Calculated properties

formula  system  theory  remark  transition-state energy relative to the separated reactants [eV]  ETS − EIS, with the adsorbed state as initial state (IS) [eV]
bare Cu(100) slab  reaction [C4H9S]* + HfCl4 → Cl* + [C4H9S]HfCl3 at a full inhibitor layer of butanethiol (bound by BuSH → C4H9S* + ½ H2; 5.9 per nm²), 1.01 nm² surface unit cell  rev-vdW-DF2//r²SCAN+rVV10  not checked against measurements; a higher saddle may lie on the way; from a constrained structure, not a true saddle; the true top may be higher  2.11  2.40